Computed values

According to PET-OMat-S (machine-learned potential), D03 Fe<sub>3</sub>Ga (at 2 GPa) has a min. optical phonon freq. at Γ (imag. as negative) of 205.0 1/cm.
According to AK13, ordered Hf<sub>0.75</sub>Ti<sub>0.25</sub>O<sub>2</sub> [C2/m] has a mean high-frequency relative permittivity of 4.805 and a directionally averaged long-wavelength refractive index of 2.192.